Simulation summary

HSE06 run on rhombohedral BaOsF₆ (R-3m), at 5 GPa finished: change in volume = -7.528 %
HSE06 run on hexagonal zinc telluride (ZnTe) (P6₄22), at 2 GPa finished: change in volume = -3.450 %
r²SCAN run on OsBi6O12 (R-3), at 8 GPa finished: change in volume = -6.623 %
GGA-PBEsol run on tetragonal Mn₂Rh₅Cu (I4/mmm), at 12 GPa (remark: not the ground state) finished: change in volume = -4.633 %
r²SCAN run on rhombohedral Ti₃Ni₄ (R-3), at 3 GPa finished: change in volume = -1.595 %
HSE06 run on tetragonal Ti₂FePdSb₂ (I-42d), at 5 GPa finished: change in volume = -2.991 %
r2SCAN+D3(BJ) run on W2MoSe6 (P-6m2), at 1 GPa finished: change in volume = -2.257 %
r²SCAN run on rhombohedral La₂OSeF₂ (R-3m), at 4 GPa finished: change in volume = -3.670 %
GGA-PBEsol run on tetragonal ThCr₂Ge₂ (I4/mmm), at 5 GPa finished: change in volume = -3.697 %
rVV10 run on triclinic C₂₂H₁₈O₂ (P-1), at 2 GPa finished: change in volume = -10.02 %
GGA-PBEsol run on trigonal Ni₅Cu₇ (P3m1), at 1.5 GPa finished: change in volume = -0.771 %
r²SCAN run on chalcopyrite cadmium germanium diarsenide (I-42d), at 1 GPa finished: change in volume = -1.540 %